DFT results

Crystal	Case	Method	Remark	out-of-plane IR intensity per cell [km/mol]
amorphous SiO2 surface with 4.1 OH groups per nm²	band of the bend of OH bonded to Si (mixed with the motion of the slab's own bonds; the lower in wavenumber of 2 such; one mode per cell) at the reacting site before the step O-H* + Si(nPr)Cl3 → O-Si(nPr)Cl2* + HCl, cell covering 1.5 square nanometres	rev-vdW-DF2	not checked against measurements; one small patch, and a learned potential made the glass; less sure, as it couples to atoms that were held	20
Ge(100)-(2×1), with one H on each dimer atom	band of the antisymmetric C-H stretch of CH3 bonded to C (2 modes per cell) at the reacting site after the step Ge-H* + Hf(NEtMe)4 → Ge-NEtMe* + HfH(NEtMe)3, 1.3 nm² cell	rev-vdW-DF2	not checked against measurements; the product may have lower forms	9.3
p(2×2)-O on Ru(0001) at a quarter monolayer in hcp hollows	band of the antisymmetric C-H stretch of CH3 bonded to N (the higher in wavenumber of 2 such; 9 modes per cell) at the reacting site after the step Ti(NMe2)4 → Ti(NMe2)3* + NMe2*, cell covering 1.0 square nanometres	GGA-PBEsol	not checked against measurements; the product may have lower forms	11
bare molybdenum (110) substrate	band of the antisymmetric C-H stretch of CH3 bonded to three Mo (the lower in wavenumber of 2 such; one mode per cell) at the reacting site before the step Me* + H* → CH4 (earlier: CH4 dissociates at a bond to H), cell covering 1.1 square nanometres	GGA-PBEsol	not checked against measurements	0.0
H-passivated Si(100)-2×1 surface made up of H–Si–Si–H dimers	band of the C-H stretch of CH2 bonded to C and N (the 2nd highest in wavenumber of 4 such; 3 modes per cell) at the reacting site after the step Si-H* + Hf(NEt2)4 → Si-Hf(NEt2)3* + HNEt2, cell covering 1.2 square nanometres	rev-vdW-DF2	not checked against measurements; the product may have lower forms	37
pristine α-Al2O3(0001)	band of the umbrella of CH3 bonded to Si (3 modes per cell) at the reacting site after the step SiMe3Cl → SiMe3* + Cl*, cell covering 1.4 square nanometres	r²SCAN+rVV10	not checked against measurements; other bonds also changed, which the equation doesn't show; the product may have lower forms	21
hydroxylated monoclinic ZrO2(-111) (bridging OH density 4.5 nm⁻²)	band of the Hf-Cl stretch of Cl bonded to Hf (one mode per cell) at the reacting site before the step O-HfCl3* + H2O → O-HfCl2(OH)* + HCl (earlier: HfCl4 binds at O-H and loses Cl as HCl), cell covering 1.3 square nanometres	GGA-PBEsol	not checked against measurements; less sure, as it couples to atoms that were held	8.5
hydroxylated (-111) face of monoclinic-phase HfO2 with singly coordinated OH at 2.3 nm⁻² and bridging OH at 2.3 nm⁻²	band of the Al-O stretch of OH bonded to Al and Hf (mixed with the rock of CH2 bonded to Al and C; one mode per cell) at the reacting site after the step O-H* + AlEt3 → O-AlEt2* + C2H6, cell covering 1.3 square nanometres	r²SCAN+rVV10	not checked against measurements; the product may have lower forms	0.1